First-principles data

compound & space group & method & result \\
\hline
BaMn2Sb2 & I4/mmm & r2SCAN+rVV10 & mean on site force constant (Ba) 41 N/m; mean on site force constant (Mn) 88 N/m; mean on site force constant (Sb) 106 N/m \\
hexagonal yttrium orthophosphate & P6$_{2}$22 & DFT (r2SCAN) & mean on site force constant (Y) 203 N/m; mean on site force constant (P) 1056 N/m; mean on site force constant (O) 348 N/m \\
TlSb$_{4}$F$_{13}$ & I-4 & DFT (r2SCAN) & mean on site force constant (Tl) 29 N/m; mean on site force constant (Sb) 323 N/m; mean on site force constant (F) 108 N/m \\
Li2CeN2 & P-3m1 & DFT (r2SCAN) & mean on site force constant (Li) 70 N/m; mean on site force constant (Ce) 260 N/m; mean on site force constant (N) 123 N/m \\
lead(II,IV) oxide (Pb$_{3}$O$_{4}$) & Pbam & DFT (r2SCAN) & mean on site force constant (Pb) 179 N/m; mean on site force constant (O) 124 N/m \\
Ba$_{3}$AlSb$_{3}$ & Cmce & r2SCAN+rVV10 & mean on site force constant (Ba) 52 N/m; mean on site force constant (Al) 110 N/m; mean on site force constant (Sb) 76 N/m \\
alpha-alane (AlH$_{3}$) & - & DFT (r2SCAN) & mean on site force constant (Al) 229 N/m; mean on site force constant (H) 93 N/m \\
molybdenum dioxide (MoO$_{2}$) & R3m & r2SCAN+U+rVV10 & mean on site force constant (Mo) 665 N/m; mean on site force constant (O) 274 N/m \\
molybdenum oxytrifluoride (MoOF$_{3}$) & Cm & r2SCAN+U+rVV10 & mean on site force constant (Mo) 689 N/m; mean on site force constant (O) 286 N/m; mean on site force constant (F) 156 N/m \\
In$_{2}$Ga$_{4}$O$_{9}$ & P-3c1 & DFT (r2SCAN) & mean on site force constant (In) 299 N/m; mean on site force constant (Ga) 255 N/m; mean on site force constant (O) 220 N/m \\
MgMn2Te4 & Fd-3m & r2SCAN+rVV10 & mean on site force constant (Mg) 79 N/m; mean on site force constant (Mn) 87 N/m; mean on site force constant (Te) 80 N/m \\
LiRuIn$_{2}$ & Fm-3m & DFT (r2SCAN) & mean on site force constant (Li) 47 N/m; mean on site force constant (Ru) 104 N/m; mean on site force constant (In) 108 N/m \\